Simulation summary

| Compound | Case | Functional | Remark | Relative energy (on-surface hydrogen taken as zero) [eV] |
|---|---|---|---|---|
| interstitial H in the subsurface of ferromagnetic Co(0001) | H adlayer at 14.7 at./nm² (7 at./cell), most weakly held atom buried at its energetically preferred site no more than 2.15 Å down, rest of the layer still on the surface | RPBE on rescaled rev-vdW-DF2 geometries | the same calculation in rev-vdW-DF2 missed its lab check on pure metals | 0.53 |
| atomic hydrogen occupying a subsurface interstice of the stepped Rh(211) facet | 7 H adatoms per cell (9.9 nm⁻²), the most weakly bound one moved to its preferred site between 2.15 and 4.3 Å deep while the rest remain adsorbed | rev-vdW-DF2 | this method missed its lab check on pure metals | 0.73 |
| interstitial H beneath the TiN(100) surface | 1.4 × 10¹⁴ H atoms/cm², most stable position down to a depth of 2.15 Å | RPBE on rescaled rev-vdW-DF2 geometries | the same calculation in rev-vdW-DF2 missed its lab check on pure metals; reference state: run without spin, though it may be magnetic | 1.61 |
| subsurface interstitial H under the Al-terminated NiAl(100) surface | 1.5 H atoms/nm², most stable site up to 2.15 Å deep | BEEF-vdW on rescaled rev-vdW-DF2 geometries | the same calculation in rev-vdW-DF2 missed its lab check on pure metals | 1.47 |
| interstitial H in the subsurface of ferromagnetic Ni(100) | energetically most favourable site 2.15–4.3 Å into the slab, at 1.8 H atoms per square nanometre | BEEF-vdW on rescaled rev-vdW-DF2 geometries | the same calculation in rev-vdW-DF2 missed its lab check on pure metals | 0.56 |
| H absorbed at a subsurface interstitial site of the Mo/Si-terminated tetragonal MoSi2(110) surface | 5 H adatoms per cell (9.3 nm⁻²), the most weakly bound one moved to its preferred site between 2.15 and 4.3 Å deep while the rest remain adsorbed | r²SCAN+rVV10 on rescaled rev-vdW-DF2 geometries | the same calculation in rev-vdW-DF2 missed its lab check on pure metals; reference state: metastable, as a structure with two adatoms bonded lies lower | 1.31 |